a (110)-oriented CoPtCu$_2$ surface [P4mm, tetragonal] (7.5-Å-thick slab) was studied in r²SCAN, where its net magnetic moment equals 0.56 μB per atom.
Zn2SnSiN4 [Pmn21] was studied in GGA-PBEsol, where its calculated widest gap near the Fermi level equals 1.192 eV and its calculated gap between filled and empty levels equals 1.192 eV.
A neutral Sn vacancy (site 2 of 2) in TiSn2PtSe8 [P1] (24-atom cell, from the pure elements) was studied in PET-OMat-S (machine-learned potential) (remark: doubtful: it includes the strain energy of another functional's geometry), where its formation energy equals 1.84 eV.
Sn6Te4S5 [P1] was studied in DFT-LDA, where its density of states within about 0.4 eV of the Fermi level equals 0.423 states/eV per atom.
A La substitutional on Y ($\mathrm{La_{Y}}$) (next to 3 As and 3 Bi) in Y$_6$As$_2$SbBi$_3$ [P$\bar{1}$, triclinic] (site fraction 1/18) was studied in r²SCAN+SOC, where its density of states within about 0.4 eV of the Fermi level equals 0.163 states/eV per atom.
A neutral C-site vacancy ($\mathrm{V_{C}}$) in SnSi$_3$C$_2$Ge$_2$ [Fmm2, orthorhombic] (32-atom host supercell) was studied in r²SCAN (remark: doubtful: the cells may differ in a second way, such as a distortion that only some of them made, so their differences needn't come from the stated change), where its largest shift of a host atom equals 0.527 Å.
Within GGA-PBEsol, the (010) surface of Sc3Ga2N5 [Immm] (6.7 Å film) is found to have an ionization potential of 4.17 eV.
A neutral Ag vacancy (site 1 of 2) in Au4Ag3Al [P4/mmm] (32-atom cell, from the pure elements) was studied in r²SCAN, where its formation energy equals 0.87 eV.
Within r²SCAN+D3(BJ), a two-dimensional structure of Hf$_2$TiSnS$_8$ [C2/m, monoclinic] (1L) is found to have an ionization potential of 6.69 eV.
Within TASK, a S substitutional on Cl ($\mathrm{S_{Cl}}$) in a sheet of thallium oxychloride (site fraction 1/8) is found to have a net spin moment of the cell of 1 μB and a largest spin moment on one atom of 0.629 μB.
A neutral Cs-site vacancy ($\mathrm{V_{Cs}}$) (9-fold site) in Cs$_3$IrF$_6$ [C2/m, monoclinic] (30-atom host supercell) was studied in r²SCAN, where its net spin moment of the cell equals 1 μB.
A S substitutional on Se ($\mathrm{S_{Se}}$) (site 1 of 3) in MgCu$_2$SiSe$_4$ [Pmn2$_1$, orthorhombic] (site fraction 1/16) was studied in r²SCAN, where its lattice constant a equals 7.934 Å, its lattice constant b equals 6.745 Å, its lattice constant c equals 6.498 Å, its mean distance from the doped site to its 4 nearest neighbours equals 2.306 Å and its change in volume per atom equals -1.037 %.